When K3NbSe2Te2 (Fmm2) is calculated with PET-OMat-S (machine-learned potential), the volume is 37.8 Å³ per atom.